Calculated properties

Compound; Case; Functional; Result
otherwise clean GaAs(110); reaction C2H5* + H* → C2H6(g) (recombinative desorption) at two top atoms that face each other across a trough (Ga-C2H5 and As-H), 1.35 nm² cell; r2SCAN+rVV10; "C-H distance at the transition state (a bond that the reaction forms) 1.53 Å; Ga-C distance at the transition state (a bond that the reaction breaks) 2.17 Å; As-H distance at the transition state (a bond that the reaction breaks) 1.79 Å; lower bound on the transition state's imaginary frequency 1189 cm-1"
otherwise clean AlAs(110) surface; reaction CH3* + H* → CH4(g) (recombinative desorption) at two top atoms that face each other across a trough (Al-CH3 and As-H), in-plane supercell area of 1.36 nm²; r2SCAN+rVV10; "C-H distance at the transition state (a bond that the reaction forms) 1.54 Å; Al-C distance at the transition state (a bond that the reaction breaks) 2.11 Å; As-H distance at the transition state (a bond that the reaction breaks) 1.81 Å; lower bound on the transition state's imaginary frequency 1189 cm-1"